First-principles data

- amorphous form of InGaZnO4, O atom (bonded to 1 In, 1 Ga and 1 Zn at 1.80 to 2.18 Å), defect-free quenched configuration #2: r2SCAN with semicore states (remark: such values missed their lab check; a learned potential made the glass) quadrupole coupling C_Q of ¹⁷O 5.60 MHz